Computed values

When the gas-phase dissociation MoCpCl(CO)3⁺ → MoCpCl(CO)2 + CO⁺ is calculated with ωB97M-V//ωB97X-D3(BJ) (remark: not checked against measurements; a ground state's spin is unsure), the dissociation energy at 0 K is 8.03 eV.
We ran ωB97M-V//ωB97X-D3(BJ) on the gas-phase dissociation MoO2(NH2)⁺ → MoO2⁺ + NH2 (remark: not checked against measurements) and found that its dissociation energy at 0 K is 4.21 eV.
When the gas-phase dissociation ScHEt2⁻ (rearranged) → ScHEt⁻ + C2H5 is calculated with ωB97M-V//ωB97X-D3(BJ) (remark: not checked against measurements; spin-contaminated), the dissociation energy at 0 K is 2.57 eV.
We ran ωB97M-V//ωB97X-D3(BJ) on the gas-phase dissociation BMe2Br⁺ → BMe2 + Br⁺ (remark: not checked against measurements) and found that its dissociation energy at 0 K is 6.23 eV.
We ran ωB97M-V//ωB97X-D3(BJ) on the gas-phase dissociation BCl2(SMe)⁺ → BCl(SMe) + Cl⁺ (remark: not checked against measurements) and found that its dissociation energy at 0 K is 8.57 eV.
We ran ωB97M-V//ωB97X-D3(BJ) on the unimolecular decomposition of the free CaI cation to I + Ca⁺ (remark: not checked against measurements) and found that its dissociation energy at 0 K is 2.84 eV.
We ran ωB97M-V//ωB97X-D3(BJ) on the gas-phase dissociation SnH3(NMe2)⁻ → SnH3 + NMe2⁻ (remark: not checked against measurements; the ion is at best metastable) and found that its dissociation energy at 0 K is 1.84 eV.
We ran ωB97M-V//ωB97X-D3(BJ) on the gas-phase reaction ScH$_{2}$(NH$_{2}$)⁻ → ScH$_{2}$⁻ + NH$_{2}$ (remark: not checked against measurements; spin-contaminated) and found that its dissociation energy at 0 K is 4.16 eV.